When Sr on Hf's site next to interstitial Cu in monoclinic HfO2 (space group P21/c) (charge -1) is calculated with DFT-r2SCAN (remark: such values missed their lab check, which had only other elements), the Hf 4f XPS binding energy shift from the pristine host (initial-state approximation, one atom 2.7 Å away from the defect center) is -0.35 eV, the Hf 4f XPS binding energy shift from the pristine host (initial-state approximation, one atom 2.8 Å away from the defect center) is -0.26 eV and the Hf 4f XPS binding energy shift from the pristine host (initial-state approximation, one atom 3.1 Å away from the defect center) is -0.44 eV.
When a F–Y defect pair (F_O–Y_Hf) in zircon-type HfSiO4 (charge state 0) is calculated with DFT-r2SCAN (remark: such values missed their lab check, which had only other elements), the Hf 4f XPS binding energy shift from the pristine host (initial-state approximation, one atom 3.0 Å away from the defect center) is 0.25 eV.